Calculated properties

With r2SCAN, we obtain for a free-standing 1.77 nm thick (110) film of Ir (Fm-3m) (13 atomic layers, 300 K, current along [1-10], by projection on atomic spheres) a share of the ballistic conductance (layer 1 from the top) of 10.8 %, a share of the ballistic conductance (layer 2 from the top) of 9.0 %, a share of the ballistic conductance (layer 3 from the top) of 6.2 %, a share of the ballistic conductance (layer 4 from the top) of 7.0 %, a share of the ballistic conductance (layer 5 from the top) of 6.7 % and a share of the ballistic conductance (layer 6 from the top) of 6.6 %.
Calculations on H* on Cl-precovered, Si-terminated tetragonal MoSi₂(112) (4.8 Cl/nm²) (1.24 nm² cell) with rev-vdW-DF2 yield a net Bader charge on the adsorbate of -0.33 e, a work function change on adsorption of -0.04 eV and a highest harmonic wavenumber of the adsorbate of 1742 cm-1.
Calculations on the gas-phase dissociative electron attachment e⁻ + TiCl3(NEt2) → TiCl2(NEt2) + Cl⁻ with B2GP-PLYP-D3(BJ)//ωB97X-D3(BJ) (remark: not checked against measurements) yield a thermochemical threshold energy at 0 K of 0.88 eV.
With r2SCAN, we obtain for H at an interstitial site in amorphous In-Ga-Zn oxide (In:Ga:Zn = 4:1:1 at. ratio) (charge -1, as a hydroxyl whose O is bonded to In at 2.25 Å, In at 2.36 Å, In at 2.37 Å, with the next O 1.79 Å from H) (remark: a learned potential made the glass; this method's wavenumbers just missed their lab check) a harmonic O-H stretch wavenumber of 3088 cm-1, a O-H bond length of 0.999 Å and a Bader charge of H of 0.61 e.
With r2SCAN ΔSCF, we obtain for an Al atom (bonded to 5 O at 1.77 to 1.98 Å; 3.7 Å into the amorphous Al2O3 from the electrode's outer plane) in a stack of amorphous Al2O3 between Ru(0001) electrodes (remark: atoms' shifts narrowly missed their lab check; one small model of the interface; the stack has a lower, rebuilt form; the shift's zero is unsure by a few tenths of an eV; the frozen core made Al's shifts 12% off in test molecules) a core-level Al 2p binding-energy shift (relative to the mean line 3 to 5.5 Å from the metal in the amorphous Al2O3) of -0.11 eV.
With r2SCAN+rVV10, we obtain for the reaction SiH2Cl2(g) → SiH2Cl* + Cl* (dissociative adsorption; the two halves go to facing atoms of two dimer rows) at whichever two nearby dimer atoms give the lowest path (bare Si and bare Si) on clean Si(001)-2×1, calculated in a cell of four dimers (1.18 nm² cell) (remark: not checked against measurements; a state with two lone dangling bonds may have a lower, spin-polarized form; its electronic state is in doubt) a reaction energy (from the separated reactants to the product) of -2.09 eV.
With LDA + Kubo-Greenwood on PBEsol geometries, we obtain for Si lattice sites left vacant at random in NbSi₂ (P6₂22) (5.8 per 100 lattice sites, or 9% of the Si sites, atoms at rest, averaged over directions) (remark: not checked against measurements) a residual resistivity of 174 μΩ cm and a residual resistivity per defect concentration of 30 μΩ cm per % of sites.
Calculations on substitutional Mn on the Cd site at the (111) intrinsic stacking fault in CdTe (F4̄3m) (charge 0) with r2SCAN (remark: not checked against measurements) yield a segregation energy (on the site nearest the fault plane, negative if bound) of 0.000 eV and a change in the fault energy per 1% of sites (estimated for a dilute random solution) of 0.0 mJ/m².
Calculations on the boron vacancy in cubic BAs (F4̄3m) (in its lowest form at each charge) with HSE06 (remark: the spin is unsure; not checked against measurements) yield a transition level above valence band (0/-1) of 0.74 eV, a pressure coefficient of the transition level's height above the valence band (0/-1) of -8 meV/GPa and a pressure coefficient of the transition level's depth below the conduction band (0/-1) of 2 meV/GPa.
Calculations on a Ga atom (bonded to 4 O; 3.61 Å from the defect) at interstitial H (charge -1; as H on metal; nearest metals Zn at 1.6 Å, Zn at 1.7 Å, Zn at 2.7 Å, Zn at 3.0 Å and Zn at 3.0 Å) in amorphous In-Ga-Zn oxide (In:Ga:Zn = 1:3:6) with r2SCAN (remark: such values missed their lab check; a learned potential made the glass; usually not the lowest form at this charge) yield a quadrupole coupling C_Q of ⁷¹Ga of -18.6 MHz and a field-gradient asymmetry η of 0.59.
Calculations on Pd5ZnP (P4/mmm) ((110) top surface, current along [1-10], single crystal with fully diffuse surfaces) with r2SCAN + a Boltzmann size-effect model (remark: not checked against measurements; its bulk resistivity comes from a calculation that missed its lab check) yield a thin-film resistivity at 295 K (5 nm thick) of 36.2 μΩ cm, a thin-film resistivity at 295 K (10 nm thick) of 24.7 μΩ cm and a thin-film resistivity at 295 K (20 nm thick) of 18.6 μΩ cm.
With optB88-vdW//PBE0-D3(BJ), we obtain for the gas-phase reaction Al(N(CH3)2)2(iPr-amd) → Al(CH3CH(CH3)NC(CH3)NCHCH3)(N(CH3)2)2 + CH3 (iPr-amd: N,N'-diisopropylacetamidinate) (remark: not checked against measurements) a reaction enthalpy at 298 K of 296.4 kJ/mol.